Simulation summary

At the r2SCAN on PBEsol geometries level, randomly placed Al atoms on Zr sites in ZrN in Fm-3m (12.0 per 100 lattice sites, or 24% of the Zr sites) shows an approximate Zr share of the projected DOS at the Fermi level of 82 %, an approximate N share of the projected DOS at the Fermi level of 17 % and an approximate Al share of the projected DOS at the Fermi level of 1 %. According to r2SCAN on PBEsol geometries, a random distribution of Cl on the Ru sublattice of ruthenium aluminide in Pm-3m (Ru-site fraction 12%, overall site fraction 6.1/100) (remark: many defects may have changed form on relaxing) has an approximate Ru share of the projected DOS at the Fermi level of 97 %, an approximate Al share of the projected DOS at the Fermi level of 1 % and an approximate Cl share of the projected DOS at the Fermi level of 2 %. At the r2SCAN on PBEsol geometries level, randomly distributed O interstitials in zirconium trialuminide in I4/mmm (tetragonal D0_23, ratio of defects to lattice sites 2.9:100) shows an approximate Zr share of the projected DOS at the Fermi level of 75 %, an approximate Al share of the projected DOS at the Fermi level of 23 % and an approximate O share of the projected DOS at the Fermi level of 2 %. At the r2SCAN on PBEsol geometries level, randomly placed F atoms on C sites in TaC in Fm-3m (2.9 per 100 lattice sites, or 6% of the C sites) shows an approximate Ta share of the projected DOS at the Fermi level of 86 %, an approximate C share of the projected DOS at the Fermi level of 13 % and an approximate F share of the projected DOS at the Fermi level of 1 %. According to r2SCAN on PBEsol geometries, randomly placed interstitial O atoms in RhAl in Pm-3m (6.1 per 100 lattice sites) has an approximate Rh share of the projected DOS at the Fermi level of 93 %, an approximate Al share of the projected DOS at the Fermi level of 4 % and an approximate O share of the projected DOS at the Fermi level of 3 %. According to r2SCAN on PBEsol geometries, non-crystalline Mo35Al65 (melt-quench model) (remark: a learned potential made the glass) has an approximate Mo contribution to the projected density of states at the Fermi level of 90 % and an approximate Al contribution to the projected density of states at the Fermi level of 10 %. According to r2SCAN on PBEsol geometries, non-crystalline Ru80Al20 (melt-quench model) (remark: one sample is partly crystalline; a learned potential made the glass) has an approximate Ru contribution to the projected density of states at the Fermi level of 100 % and an approximate Al contribution to the projected density of states at the Fermi level of 0.0 %. At the r2SCAN on PBEsol geometries level, a random distribution of silicon vacancies in iridium monosilicide in Pnma (Si-site fraction 6%, overall site fraction 3.0/100) (remark: a cell changed shape, which a film might not allow) shows an approximate Si share of the projected DOS at the Fermi level of 8 % and an approximate Ir share of the projected DOS at the Fermi level of 92 %.